Simulation summary

At the LAK ΔSCF on r2SCAN geometries level, a Ga atom (neighbours O at 1.83, 1.85 and 1.86 Å; H at 1.69 Å; nearest metal In at 2.97 Å; 1.69 Å from the defect) at an O vacancy holding two H (charge +2; as one H on metal and a hydroxyl; the missing O was bonded to 2 In, 1 Ga and 1 Zn; nearest metals Ga at 1.9 Å, In at 2.2 Å, In at 2.6 Å, Zn at 2.6 Å and Zn at 3.5 Å) in underdense amorphous InGaZnO$_4$ of density 4.75 g/cm³ (remark: not checked against measurements; a learned potential made the glass; without the cell's charged background, about 0.2 eV higher per unit of positive charge) shows a core-level Ga 2p binding-energy shift (relative to its element's mean in the defect-free film) of 0.47 eV.